As$_6$SSe$_4$Te$_4$, sheet, keeping the Sb$_6$SSe$_4$Te$_4$ lattice | DFT-PBEsol (remark: doubtful: a control may not isolate what it is meant to, or may not be quite as described) | E$_{vac}$ − E$_{CBM}$ 4.83 eV
HfSeTe, sheet | HSEsol | E$_{vac}$ − E$_{CBM}$ 4.71 eV
VSeTe, sheet | AM05 | E$_{vac}$ − E$_{CBM}$ 5.07 eV
Sc$_2$SnTe$_4$, sheet | HSE03 | E$_{vac}$ − E$_{CBM}$ 4.46 eV
Sn$_2$SSe$_3$, sheet | WC (remark: doubtful) | E$_{vac}$ − E$_{CBM}$ 5.28 eV
GaTe, sheet | HSE06@PBE | E$_{vac}$ − E$_{CBM}$ 3.19 eV
GeSc$_2$Se$_2$Te$_2$, sheet | DFT-PBE (remark: doubtful) | E$_{vac}$ − E$_{CBM}$ 4.93 eV
MoWO$_6$, sheet, under an in-plane biaxial strain of +2% | DFT (r2SCAN) (remark: doubtful) | E$_{vac}$ − E$_{CBM}$ 8.78 eV
PtTe$_2$, sheet | PBE0@PBE | E$_{vac}$ − E$_{CBM}$ 3.74 eV
SnGeSe$_2$, sheet, +1.6% in-plane uniaxial strain perpendicular to the shortest lattice vector | DFT-PBE (remark: doubtful) | E$_{vac}$ − E$_{CBM}$ 3.35 eV
SnTiS$_4$, sheet, uniaxial ε = +1.5% along the shortest lattice translation | DFT-PBE | E$_{vac}$ − E$_{CBM}$ 6.31 eV
Sn$_3$BaO$_4$, sheet, keeping the PbSn$_3$O$_4$ lattice | hybrid DFT (HSE06) (remark: doubtful) | E$_{vac}$ − E$_{CBM}$ 3.73 eV
MoWS$_4$, sheet, under an in-plane biaxial strain of -0.5% | DFT-PBEsol | E$_{vac}$ − E$_{CBM}$ 4.12 eV
Ga$_2$SeS, sheet, uniaxial ε = -1% along the shortest lattice translation | revTPSS (remark: doubtful) | E$_{vac}$ − E$_{CBM}$ 3.74 eV
WSSe, sheet, under an in-plane biaxial strain of +1% | DFT-PBEsol (remark: doubtful) | E$_{vac}$ − E$_{CBM}$ 4.13 eV
MoWSTe$_3$, sheet | DFT (LDA) (remark: doubtful) | E$_{vac}$ − E$_{CBM}$ 3.68 eV